When Cd1 Lu6 Si1 Zn4 in Cmmm, #65 (fixed Sc₆Zn₄CdSi cell) is calculated with PET-MAD-S 1.6 (machine-learned potential), the shear modulus (Hill average) is 40.36 GPa, the Young's modulus (Hill average) is 106.6 GPa, the Poisson's ratio (Hill average) is 0.321, the longitudinal speed of sound in a polycrystal is 3.794 km/s, the transverse speed of sound in a polycrystal is 1.949 km/s and the elastic Debye temperature is 243.9 K.

We ran SevenNet-0+D3(BJ) (machine-learned potential) on Al6 In1 Sb7 in R3, #146 and found that its shear modulus (Hill average) is 16.24 GPa, its Young's modulus (Hill average) is 44.21 GPa, its elastic constant C11 is 76.49 GPa, its elastic constant C12 is 42.47 GPa, its elastic constant C13 is 40.42 GPa and its elastic constant C33 is 78.48 GPa.

We ran PET-OMat-S (machine-learned potential) on Co2 Ir6 Ni1 in Fmmm, #69 and found that its shear modulus (Hill average) is 167.8 GPa, its Young's modulus (Hill average) is 416.5 GPa, its Poisson's ratio (Hill average) is 0.241, its longitudinal speed of sound in a polycrystal is 5.173 km/s, its transverse speed of sound in a polycrystal is 3.023 km/s and its elastic Debye temperature is 420.6 K.

We ran GGA-PBEsol on Al1 In5 P5 Sb1 in P3m1, #156 and found that its shear modulus (Hill average) is 28.95 GPa, its Young's modulus (Hill average) is 75.31 GPa, its elastic constant C11 is 106.0 GPa, its elastic constant C12 is 44.13 GPa, its elastic constant C13 is 36.79 GPa and its elastic constant C33 is 119.6 GPa.